Simulation summary

| crystal | symmetry | system | functional | remark | result |
|---|---|---|---|---|---|
| CuAu-ordered InGaP2 | No. 115 | -1.2% biaxial strain in the (001) plane | CHGNet 0.3.0 (machine-learned potential) | - | strain energy per atom 0.803 meV per atom; average in-plane stress (σxx + σyy)/2 (tensile > 0) -0.441 GPa |
| PbGeTe6 | No. 123 | +2.4% biaxial strain in the (110) plane, other dimensions held | r²SCAN | doubtful | strain energy per atom 10.81 meV per atom |
| magnesium zirconium titanium oxide Mg2ZrTiO6 | No. 146 | +2% biaxial strain in the (11-20) plane | SevenNet-0 (machine-learned potential) | - | strain energy per atom 7.053 meV per atom; average in-plane stress (σxx + σyy)/2 (tensile > 0) 4.888 GPa |
| atokite (Pd3Sn) | - | -2% biaxial strain in the (001) plane | PET-OMat-S (machine-learned potential) | - | strain energy per atom 8.162 meV per atom; average in-plane stress (σxx + σyy)/2 (tensile > 0) -4.212 GPa |
| Y4AuAsSe2 | No. 10 | +1.6% uniaxial strain along [010], other dimensions held | SevenNet-l3i5 (machine-learned potential) | - | strain energy per atom 1.976 meV per atom; axial stress under uniaxial loading (tensile positive) 1.535 GPa |
| CrB-type VB | No. 63 | -1.5% uniaxial strain along [100] | SevenNet-0 (machine-learned potential) | - | strain energy per atom 1.372 meV per atom; axial stress under uniaxial loading (tensile positive) -3.146 GPa |
| Hg3Bi2S2Cl8 | C2/m | +1.6% biaxial strain in the (100) plane | rev-vdW-DF2 | - | strain energy per atom 1.565 meV per atom; average in-plane stress (σxx + σyy)/2 (tensile > 0) 0.700 GPa |
| Ga5N2PAs2 | No. 160 | -1.6% biaxial strain in the (0001) plane | PET-OMat-S (machine-learned potential) | - | strain energy per atom 4.736 meV per atom; average in-plane stress (σxx + σyy)/2 (tensile > 0) -2.684 GPa |
| C5FeO5 | C2/c | -1% biaxial strain in the (001) plane | rVV10 | - | strain energy per atom 0.175 meV per atom; average in-plane stress (σxx + σyy)/2 (tensile > 0) -0.188 GPa |
| Ge2SiN4 | Fd-3m | -1.5% biaxial strain in the (001) plane | GGA-PBEsol | - | strain energy per atom 6.815 meV per atom; average in-plane stress (σxx + σyy)/2 (tensile > 0) -7.738 GPa |
| AgCu5P | P4/mmm | +2.4% biaxial strain in the (100) plane, other dimensions held | MACE-MPA-0 (machine-learned potential) | - | strain energy per atom 10.76 meV per atom; average in-plane stress (σxx + σyy)/2 (tensile > 0) 4.881 GPa |
| Cd2Hg4S3Se3 | No. 8 | -1.6% biaxial strain in the (100) plane | WC | - | strain energy per atom 1.609 meV per atom; average in-plane stress (σxx + σyy)/2 (tensile > 0) -0.592 GPa |
| intermetallic NiAl3 | No. 47 | +1.6% biaxial strain in the (001) plane | EAM (force field) | - | strain energy per atom 3.043 meV per atom; average in-plane stress (σxx + σyy)/2 (tensile > 0) 2.249 GPa |
| K2Cd2STeSe | No. 8 | +0.75% biaxial strain in the (001) plane | GGA-PBEsol | - | strain energy per atom 0.230 meV per atom; average in-plane stress (σxx + σyy)/2 (tensile > 0) 0.238 GPa |
| ruthenium tungsten molybdenum oxide RuWMoO8 | No. 8 | +1.5% biaxial strain in the (100) plane | MACE-MPA-0 (machine-learned potential) | - | strain energy per atom 7.004 meV per atom; average in-plane stress (σxx + σyy)/2 (tensile > 0) 5.142 GPa |
| calcium gallium silicide Ca3Ga4Si2 | No. 12 | -2% uniaxial strain along [100] | PET-MAD-S 1.6 (machine-learned potential) | - | strain energy per atom 2.188 meV per atom; axial stress under uniaxial loading (tensile positive) -1.649 GPa |
| antiperovskite Ca3SnO | - | +1.5% uniaxial strain along [111] | MACE-MPA-0 (machine-learned potential) | - | strain energy per atom 1.962 meV per atom; axial stress under uniaxial loading (tensile positive) 1.800 GPa |
| HfGeO4 | Cmmm | -3.6% biaxial strain in the (100) plane, other dimensions held | MACE-MPA-0 (machine-learned potential) | - | strain energy per atom 51.04 meV per atom; average in-plane stress (σxx + σyy)/2 (tensile > 0) -22.11 GPa |
| alpha-O | No. 12 | +2% uniaxial strain along [010], other dimensions held | HSE06+D3 | doubtful: a control may not isolate what it is meant to, or may not be quite as described | strain energy per atom 1.685 meV per atom; axial stress under uniaxial loading (tensile positive) -0.006 GPa |
| indium gallium sulfide InGaS3 | No. 36 | +1% uniaxial strain along [001] | PET-OMAD-S+D3(BJ) (machine-learned potential) | - | strain energy per atom 0.733 meV per atom; axial stress under uniaxial loading (tensile positive) 1.109 GPa |
| intermetallic Fe3Co3Pt2 | No. 69 | -2.25% biaxial strain in the (010) plane | EAM (force field) | - | strain energy per atom 4.314 meV per atom; average in-plane stress (σxx + σyy)/2 (tensile > 0) -2.919 GPa |
| KSrCO3F | P-6m2 | -3% biaxial strain in the (0001) plane, other dimensions held | GGA-PBEsol | - | strain energy per atom 14.10 meV per atom; average in-plane stress (σxx + σyy)/2 (tensile > 0) -4.723 GPa |
| intermetallic Fe7Ni | No. 47 | +2% biaxial strain in the (100) plane | GGA-PBEsol | doubtful | strain energy per atom 4.926 meV per atom |
| B1 NbC | - | +2.25% shear strain between [110] and [001] | GGA-PBEsol | - | strain energy per atom 2.872 meV per atom; shear stress σs 3.901 GPa |